{"compound": "free-standing Hf0.5Zr0.5O2 slab (parent phase: tetragonal P42/nmc, orientation: (101), cation layers: 6)", "system": "indexed on a 3.6 × 3.6 × 5.2 Å cell, Hf and Zr in alternate planes, bare, doped with 2 Nd for Hf and 1 O vacancy per 45 Å² cell, dopants in the outermost cation layer", "method": "PBEsol on r2SCAN+rVV10 geometries", "remark": "the same calculation in r2SCAN+rVV10 missed its lab check; the doped film is only metastable; includes the doped film's leaving its phase with the dopants in the middle", "E_seg (vs. film center, < 0 favorable) [eV per Nd]": -0.513}
{"compound": "isolated slab with 6 metal-atom layers built from bulk P21/c HfO2 in the (001) orientation", "system": "2×1 cell, bare, doped with 2 Nd for Hf and 1 O vacancy per 53 Å² cell, dopants in the second cation layer", "method": "PBEsol on r2SCAN+rVV10 geometries", "remark": "the same calculation in r2SCAN+rVV10 missed its lab check; the doped film is only metastable with the dopants in the middle", "E_seg (vs. film center, < 0 favorable) [eV per Nd]": -0.297}